Calculated properties

Task: estimate the HSE06 ΔSCF on r2SCAN+rVV10 geometries result for an F atom (bonded to Ge of the surface) of reacted NF3 (split into F2N (on Ge) and F (on Ge)) on Ge(100)-(2×1), with one H on each dimer atom (coverage 0.78 per nm²) (remark: not checked against measurements; other products may be lower).
Answer: F 1s core-level shift (CLS) from the line of F bound to N in gas-phase NF3 -6.06 eV

Task: estimate the HSE06 ΔSCF on r2SCAN geometries result for the F_O–Y_La pair in A-type lanthanum oxide (charge +1, on the O site with 6 La at 2.73 Å, atom: F with 5 La at 2.76 to 2.85 Å, 1 Y at 2.86 Å and 6 O at 3.01 to 3.12 Å, part of the defect) (remark: such values missed their lab check, which had only other elements).
Answer: F 1s binding energy minus that of fluorine substituting for oxygen in charge state +1 -0.14 eV

Q: What does RPBE ΔSCF on r2SCAN+rVV10 geometries give for an F atom (bonded to C; F-C 1.38 Å; one of 2 alike) of intact adsorbed hexafluorobutadiene on pristine Rh(111) (coverage = 1.01/nm2) (remark: not checked against measurements)?
A: The ΔE_B(F 1s) + Φ(adsorbate-free surface), relative to gaseous C4F6 F bonded to C at 1.35 Å is -3.87 eV.

Q: What does r2SCAN ΔSCF on r2SCAN+rVV10 geometries give for an F atom (in F5W; bonded to W; F-W 1.90 Å) of the adsorbed product of the step WF6 → WF5* + F* on pristine Al(111) (coverage = 0.91/nm2) (remark: not checked against measurements; the product may have lower forms)?
A: The F 1s binding energy shift relative to F bonded to W in gas-phase WF6 (work function of the adsorbate-free surface added) is -6.22 eV, the F 1s BE shift, initial-state part (adsorbate-free surface WF added, reference: F bonded to W in gas-phase WF6) is -3.51 eV and the F 1s BE shift due to final-state effects, referenced to F bound to W in WF6 vapor (WF of the adsorbate-free surface added to the BE) is -2.71 eV.